According to r2SCAN+rVV10, the reaction Ta-O + HF → Ta-F + H-O of one molecule with one Ta-O bond in a-Ta2O5 (at one 2.06 Å bond picked for a low transition state, with the attacked Ta bonded to 5 O, and the leaving O to 2 Ta at an angle of 139° to the bond, in the product) (remark: a learned potential made the glass; other bonds change too; the attacked bond doesn't fully break) has a distance from the attacked Ta to the leaving O of 2.32 Å, a distance from the attacked Ta to the molecule's F of 2.31 Å, a distance from the molecule's F to the transferred H of 1.90 Å and a distance from the leaving O to the transferred H of 0.98 Å.